Simulation summary

Formula & Case & Functional & Remark & d$_{TS}$(C–H) of the bond cleaved in the reaction [Å] & Lower limit of the transition-state imaginary frequency [1/cm] \\
\hline
bare C54-TiSi$_{2}$(001) slab & reaction Hacac → C5H7O2* + H* (by C-H scission, with further changes of bonds; Hacac = acetylacetone (enol)), A = 1.57 nm² per cell & r2SCAN+rVV10 & the slab has a lower form & 1.53 & 831 \\